First-principles data

With DD-RSH-CAM, we obtain for HgZn5Se3Te3 (Cm) a calculated largest spacing between adjacent energy levels near the Fermi level of 1.806 eV and a calculated ε(lowest unoccupied) − ε(highest occupied) of 1.806 eV. With HISS, we obtain for a SrMg2InSn(100) slab (#107) (11.7 Å film) (remark: doubtful: it includes the strain energy of another functional's geometry) an E_surf of 0.8 J m⁻². With WC, we obtain for a BaScSi(100) slab (#129) (4.8 Å film) an electronic DOS in a window of about ±0.2 eV centered on the Fermi energy of 1.704 states/eV per atom. Calculations on the (11-20) surface of ZrPd2O6 (P-31m) (7.6 Å film) with r2SCAN+D3(BJ) yield an IP of 6.8 eV. Calculations on BaScB2O6 (#148) with GGA-PBEsol yield an electronic DOS in a window of about ±0.4 eV centered on the Fermi energy of 0.476 states/eV per atom. Calculations on substitutional O on the F site (O_F) in Cs3GaF6 (#148) (1 in 24) with r²SCAN yield a net spin magnetisation per cell of 1 Bohr magnetons and a maximum atom-resolved spin moment of 0.835 Bohr magnetons. Calculations on substitutional Bi on the Se site (Bi_Se) in AgSe2NbO7 (#63) (1 in 8) with MACE-MPA-0+D3(BJ) (machine-learned potential) yield a substitution energy of -1.0 eV. With LDA, we obtain for Sc3Se2S (#71) an electronic DOS in a window of about ±0.2 eV centered on the Fermi energy of 0.540 states/eV per atom.